We ran PET-MAD-S 1.6 (machine-learned potential) on neutral V_Pd (next to 2 Au, 8 Pd and 2 Sn) in AuPd₈Sn₂ (space group #71) (33-atom simulation cell, with respect to the elemental phases) and found that its ΔEf is 1.0 eV. We ran HSE06 on neutral Sᵢ in PSSc₄Se₂ (space group #10) (32-site supercell) and found that its DOS within ~0.4 eV of EF is 0.322 states/eV per atom.